{"formula": "cubic CdTe", "case": "phosphorus–vacancy defect pair (P_Te–Vac_Te), charge +1, Cs symmetry, atom: the defect's P, with 4 Cd as neighbours", "xc": "r2SCAN", "Einstein wavenumber ν̃_E in the stiffest direction with the remaining atoms held fixed [cm^-1]": 314, "ν̃_E (intermediate-stiffness axis, all other atoms fixed) [cm^-1]": 295, "Einstein wavenumber along the softest principal axis (all other atoms fixed) [cm^-1]": 258}
{"formula": "monoclinic Ga2O3", "case": "vacancy–hydrogen defect pair (Vac_Ga–H_i), 4-fold O-coordinated Ga site, mean distance 1.84 Å, total magnetic moment 1 μB for q = +1 and 2 μB for q = 0, metastable configuration for q = +1", "xc": "HSE06", "remark": "may be a broken-symmetry spin state; one charge is never the lowest (negative U); the spin is unsure", "offset ΔQ of the potential energy curve minima for charge states +1 and 0 [amu^½ Å]": 2.45, "largest atom displacement on changing charge state, +1/0 [Å]": 0.18}
{"formula": "TaCl5 adsorbed on bare Si0.5Ge0.5(100), with buckled dimers (p(2×2))", "case": "coverage 0.82 per nm², intact", "xc": "RPBE-D3//r2SCAN+rVV10", "remark": "the same calculation in r2SCAN+rVV10 missed its lab check; partly dissociated, with a bond stretched by over 18%; one random arrangement of the alloy", "E_ads (negative for stable adsorption) [eV]": -1.64}
{"formula": "NiSi", "sg": "Pnma, No. 62", "case": "Pt_Ni-H_i pair, MnP structure type, 96-site supercell model, r = 2.16 Å, zero common host neighbors, H next to 2 Ni", "xc": "PBEsol on rescaled r2SCAN geometries", "remark": "not checked against measurements", "binding energy (positive for attraction) [eV]": -0.168}
{"formula": "Si2N2O", "sg": "Cmc21, No. 36", "case": "aluminum–fluorine defect pair (Al_Si–F_O), charge -1, spin 1/2, about C1 symmetry, nucleus: N with 3 Si at 1.71 to 1.78 Å, 1.78 Å from the atom with the most spin", "xc": "PBEsol on HSE06 geometries", "remark": "this charge is never the stable one", "isotropic hyperfine parameter A_iso of ¹⁴N [MHz]": 50.3, "¹⁴N dipolar HFCC A_dip (A∥ = A_iso + 2A_dip) [MHz]": 4.42, "e²Qq/h (¹⁴N) [MHz]": -2.05, "atomic spin population (Voronoi partitioning) [electrons]": 0.104}
{"formula": "m-HfO2", "case": "magnesium–tantalum defect pair (Mg_Hf–Ta_Hf), charge -1, atom: O with 1 Ta at 1.99 Å, 1 Hf at 2.03 Å and 1 Mg at 2.04 Å, 2.0 Å from the defect", "xc": "PBEsol ΔSCF on r2SCAN geometries", "remark": "such values missed their lab check", "ΔE_B(O 1s) relative to the same site in the perfect lattice [eV]": -0.29, "O 1s core-level shift with respect to the site-averaged pristine bulk value [eV]": -0.53}
{"formula": "monoclinic ZrO2", "sg": "P21/c", "case": "N on O's site next to N on O's site, charge +1, spin 1/2, on the O site with 3 Zr at a mean 2.09 Å and the O site with 3 Zr at a mean 2.09 Å, about C1 symmetry, nucleus: Zr with 6 O at 2.04 to 2.30 Å and 1 N at 2.22 Å, 3.07 Å from the atom with the most spin", "xc": "DD-PBE0 on HSE06 geometries", "⁹¹Zr quadrupole coupling constant C_Q [MHz]": -25.8, "atomic spin population (Voronoi partitioning) [electrons]": 0.044}
{"formula": "the reaction SiCl4* → SiCl3* + Cl* on Si-terminated tetragonal MoSi2(112) precovered with 4.0 N(CH3)2 per nm²", "case": "1.24 nm² cell", "xc": "RPBE//rev-vdW-DF2", "remark": "the barrier may be too low, as DFT didn't follow the whole path", "apparent activation energy relative to the gas-phase reactant [eV]": 1.46}
{"formula": "zinc-blende GaAs", "case": "arsenic–vacancy defect pair (As_Ga–Vac_Ga), charge 0, spin 1/2, about C1 symmetry, nucleus: As with 3 Ga at 2.42 to 2.45 Å, 3.66 Å from the atom with the most spin", "xc": "r2SCAN on HSE06 geometries", "remark": "probably depends on the cell's size; rough, as it's sensitive to the k-mesh", "eQV_zz/h at the ⁷⁵As nucleus [MHz]": -40.7}
{"formula": "amorphous mixed oxide of indium, gallium and zinc in the atomic proportions 3:2:1", "case": "9 O atoms (those within 4 Å of the defect) at interstitial H (charge -1; as H on metal; nearest metals Ga at 1.6 Å, In at 2.3 Å, Zn at 2.7 Å, In at 2.8 Å and In at 3.3 Å)", "xc": "r2SCAN", "remark": "not checked against measurements; a learned potential made the glass; usually not the lowest form at this charge; without the cell's charged background, about 0.2 eV higher per unit of positive charge", "average defect-induced change in the initial-state O 1s binding energy of the same atoms [eV]": -0.10}
{"formula": "near-interface Ga vacancy, SiO2 on (1-100) GaN", "case": "3.4 Å from interface 2 on the GaN side, site with 4 N neighbors", "xc": "TASK", "remark": "one site in one model; one charge is only metastable; the defect moves or rebonds away from this site; a broken-symmetry spin state; the same calculation in HSE06 missed its lab check", "E(+2/+1) − E_V, with E_V of GaN [eV]": -0.26}
{"formula": "bare Ir(111) surface", "case": "ordered monolayer of the carboxylic acid C5H10O2 (R-COOH → RCOO* + ½ H2, R = butyl), packing density 3.93 molecules/nm², 1 per supercell", "xc": "BEEF-vdW on rev-vdW-DF2 geometries", "remark": "not checked against measurements", "bare-surface work function Φ_0 [eV]": 5.71}
{"formula": "bare Ru(0001)", "case": "band of the symmetric Ti-Cl stretch of Cl bonded to Ru and Ti (mixed with the Ru-Cl stretch of Cl bonded to Ru and Ti; one mode per cell) at the reacting site before the step TiCl3* → TiCl2* + Cl* (earlier: TiCl4 dissociates at its bond to Cl), 1.0 nm² cell", "xc": "PBEsol", "remark": "not checked against measurements", "absolute IR intensity A per cell (E-field perpendicular to the surface) [km/mol]": 8.1}
{"formula": "P42/nmc tetragonal Hf0.5Zr0.5O2 containing 3.12% yttrium and 3.12% phosphorus on the metal sites", "case": "fully relaxed, single Hf15Zr15YPO64 SQS", "xc": "r2SCAN+rVV10", "effective coordination number of Y": 7.8, "mean Y bond length [Å]": 2.307, "effective coordination number of Hf": 6.5, "mean Hf bond length [Å]": 2.133, "effective coordination number of Zr": 6.6, "mean Zr bond length [Å]": 2.144}
{"formula": "reaction Ni(CO)4* → Ni(CO)3* + CO* on Ni-terminated δ-Ni2Si(100) (axes b < a < c) precovered with 4.8 I per nm²", "case": "slab cell with a surface area of 1.05 nm²", "xc": "optB88-vdW//rev-vdW-DF2", "remark": "the same calculation in rev-vdW-DF2 missed its lab check on clean surfaces' barriers; the saddle has no imaginary mode on a rigid slab; the layer rearranges into a higher form than its reference, and a lower one may exist", "apparent activation energy relative to the gas-phase reactant [eV]": -1.87}
{"formula": "CH3CH(CH3)OH* dissociation to CH3CH(CH2)OH* + H* on O/Mo(110) with 10.7 O atoms/nm²", "case": "slab cell with a surface area of 1.12 nm²", "xc": "harmonic transition-state theory on optB88-vdW//rev-vdW-DF2", "remark": "the same calculation in rev-vdW-DF2 missed its lab check on clean surfaces' barriers; the layer has a lower arrangement that the search missed; the barrier may be too high, as the path starts above the reactants' lowest state; any barrier to entering the layer is left out; may be too fast, as any rise to the separated fragments isn't counted", "log₁₀ of the reaction probability per gas-surface collision at 300 °C, without blocking by the layer": -5.5}
{"formula": "zircon-type HfSiO4", "case": "tungsten-on-silicon substitution", "xc": "G₀W₀@r2SCAN + r2SCAN relaxation energies", "remark": "spin-orbit coupling matters here, and is left out; less sure for a partly filled d or f shell; the host's gap may be too narrow; not converged with the cell's size; not checked against measurements", "(2+/1+) CTL above the VBM [eV]": 3.73}
{"formula": "amorphous Ga-Zn oxide (Ga:Zn = 5:1)", "case": "O atom (bonded to 2 Ga and 1 Zn; 3.76 Å from the defect) at an O vacancy (charge 0; the missing O was bonded to 3 Ga; nearest metals Ga at 1.5 Å, Ga at 1.6 Å, Ga at 2.8 Å, Ga at 3.1 Å and Ga at 3.7 Å)", "xc": "LAK on r2SCAN geometries", "remark": "such values missed their lab check; a learned potential made the glass", "oxygen-17 quadrupolar coupling C_Q [MHz]": 4.23}
{"formula": "a-In-Ga-O (cation ratio In:Ga = 2:1)", "case": "O atom (bonded to 2 In and 1 Ga; 3.43 Å from the defect) at interstitial H (charge +1; as a hydroxyl; nearest metals In at 2.5 Å, In at 2.6 Å, Ga at 2.6 Å, In at 3.0 Å and In at 3.3 Å)", "xc": "LAK on r2SCAN geometries", "remark": "such values missed their lab check; a learned potential made the glass", "oxygen-17 quadrupolar coupling C_Q [MHz]": 4.96}
{"formula": "MgCl2(10-14)", "case": "reaction Mg* + Cl* + Htfac(g) → Mg(tfac)* + HCl(g) (tfac = trifluoroacetylacetonate) at a top Mg atom (originally bonded to 5 Cl), 1.56 nm² cell", "xc": "r2SCAN+rVV10", "remark": "not checked against measurements", "ΔE_rxn for the ligand-uptake step [eV]": -0.11}
{"formula": "ferroelectric o-phase (Pca21) Hf0.5Zr0.5O2 (001) layer between two grounded Ru (0001) contacts", "case": "single-domain ordered-alloy slab with 8 cation planes, hexagonal close-packed ruthenium strained to match it, abrupt contacts, P = 0 for cubic fluorite", "xc": "r2SCAN+rVV10", "remark": "this method missed its lab check; the electrode is strained by up to 5.9%; includes any change in the interface's bonding", "switching-induced shift of the electron injection barrier (P away from minus toward the electrode) [eV]": -0.48, "effective charge-screening length l_eff [Å]": -0.035}
{"formula": "BN in the cubic F-43m structure with 6.25% of the B atoms replaced by Sn (5.3×10²¹ cm⁻³)", "case": "neutral dopants on a regular lattice, r2SCAN cell of the dopant-free crystal", "xc": "r2SCAN", "remark": "not checked against measurements", "Δ(E_F − E_CBM) on switching on spin-orbit coupling for the pristine host in the rigid-band approximation (RBA) at the same n-type carrier density [eV]": 0.000}
{"formula": "Pd2Al3", "sg": "P-3m1, No. 164", "case": "freestanding 3.1-nm-thick (0001)-oriented thin film, 30 atomic layers thick, terminated on each side by Al 1.02 Å above the next Pd plane before relaxation, current in the [1-100] direction at 300 K", "xc": "PBEsol + non-self-consistent spin-orbit coupling on rescaled r2SCAN geometries", "remark": "not checked against measurements", "ballistic conductance per unit width at E − E_F = -0.2 eV [G₀/nm]": 22.7, "ballistic conductance per unit width at E − E_F = -0.1 eV [G₀/nm]": 22.9, "ballistic conductance per unit width at E − E_F = +0.1 eV [G₀/nm]": 20.0, "ballistic conductance per unit width at E − E_F = +0.2 eV [G₀/nm]": 20.2}
{"formula": "CoCl2(ads) → CoCl(ads) + Cl(ads) on CoSi2(111) (Si termination, Si precoverage 16.1 nm⁻²)", "case": "slab cell with a surface area of 1.12 nm²", "xc": "optB88-vdW//rev-vdW-DF2", "remark": "this method puts whole depositions too far uphill; it may split as it lands", "reaction energy for separately adsorbed reactants and products [eV]": -0.22}
{"formula": "H/ZrN(100) with 9.5 H atoms nm⁻² adsorbed on the originally clean surface", "case": "reaction H(g) → H(surface), 0.84 nm² slab cell", "xc": "r2SCAN+rVV10", "remark": "not checked against measurements", "average reaction energy from zero to this coverage [eV]": -2.49}
{"formula": "product complex of the gas-phase ligand exchange Ni(tmeda)Cl2 + AlI3 → Ni(tmeda)ClI + AlClI2", "case": "triplet; tmeda: tetramethylethylenediamine", "xc": "ωB97X-D3(BJ)", "distance between the Al and Cl atoms that become bonded in the reaction [Å]": 2.18, "Al–Cl Mayer BO (bond made in the reaction)": 0.87}
{"formula": "anatase TiO2 with 1 Sc for Ti and 1 P for Ti in 16 formula units", "case": "lowest arrangement found, stress-free, space group P1, the ideal anatase cell's axes a ≤ b", "xc": "LDA", "remark": "the same calculation in r2SCAN+rVV10 missed its lab check; the cell is polar, so this may be a frozen ferroelectric's response", "frequency of the soft mode polarized along a [cm^-1]": 67, "soft-mode frequency along the b axis [cm^-1]": 249, "c-axis soft-mode frequency [cm^-1]": 326, "fractional soft-mode contribution to ε_ion along a": 0.16, "soft-mode fraction of the ionic dielectric constant along b": 0.12, "soft-mode fraction of the ionic dielectric constant along c": 0.33}
{"formula": "α-Al2O3", "sg": "R-3c", "case": "Hg on Al's site, net spin 1 μB at charge +2 and 2 μB at charge +1", "xc": "HSE06", "remark": "such values missed their lab check", "E_rel (q = +2, from the q = +1 geometry) [eV]": 0.89, "Huang–Rhys factor in charge state +2, starting from the geometry of charge state +1": 15, "effective mode energy in charge state +2, one-dimensional +2/+1 configuration coordinate [meV]": 43, "E_rel (q = +1, from the q = +2 geometry) [eV]": 1.11, "Huang–Rhys factor in charge state +1, starting from the geometry of charge state +2": 19, "effective mode energy in charge state +1, one-dimensional +2/+1 configuration coordinate [meV]": 46}
{"formula": "amorphous mixed oxide of indium, gallium and zinc in the atomic proportions 1:3:6", "case": "O atom (bonded to 2 Ga and 1 Zn; 3.56 Å from the defect) at an O vacancy (charge +2; the missing O was bonded to 1 Ga and 3 Zn; nearest metals Ga at 2.0 Å, Zn at 2.1 Å, Zn at 2.7 Å, Zn at 2.8 Å and Ga at 3.4 Å)", "xc": "r2SCAN", "remark": "such values missed their lab check; a learned potential made the glass", "oxygen-17 quadrupolar coupling C_Q [MHz]": 4.27, "quadrupolar asymmetry parameter η_Q": 0.76}
{"formula": "V_As near the Al2O3/As-terminated In0.5Ga0.5As(001) interface", "case": "at a depth of 1.1 Å in In0.5Ga0.5As, measured from interface 1 between its upper As-terminated (001) face and Al2O3", "xc": "r2SCAN", "remark": "one site in one model; one charge is only metastable; the same calculation in HSE06 missed its lab check", "E(+3/+2) − E_V, with E_V of In0.5Ga0.5As [eV]": 0.27, "E(+3/+1) − E_V, with E_V of In0.5Ga0.5As [eV]": -0.06, "E(+2/+1) − E_V, with E_V of In0.5Ga0.5As [eV]": -0.39, "E(+1/0) − E_V, with E_V of In0.5Ga0.5As [eV]": 0.66, "E(0/-1) − E_V, with E_V of In0.5Ga0.5As [eV]": 0.76}
{"formula": "a-Ga-Zn-O (cation ratio Ga:Zn = 1:5)", "case": "O atom (bonded to 4 Zn; 2.82 Å from the defect) at interstitial H (charge -1; as H on metal; nearest metals Zn at 1.6 Å, Zn at 1.8 Å, Zn at 3.0 Å, Zn at 3.0 Å and Zn at 3.2 Å)", "xc": "LAK on r2SCAN geometries", "remark": "such values missed their lab check; a learned potential made the glass; usually not the lowest form at this charge", "oxygen-17 quadrupolar coupling C_Q [MHz]": -3.00}
{"formula": "amorphous mixed oxide of indium, gallium and zinc in the atomic proportions 1:4:1", "case": "O atom (bonded to 2 Ga and 1 Zn; 2.54 Å from the defect) at an O vacancy holding one H (charge -1; as H on metal; the missing O was bonded to 3 Ga and 1 Zn; nearest metals Ga at 1.5 Å, Ga at 1.8 Å, Zn at 2.2 Å, Ga at 2.4 Å and Zn at 3.4 Å)", "xc": "HSE06 on r2SCAN geometries", "remark": "such values missed their lab check; a learned potential made the glass; it may ionize in a larger cell; metals trap two of the electrons, and in HSE06 such forms are almost never as stable as charge +1", "oxygen-17 quadrupolar coupling C_Q [MHz]": 5.83}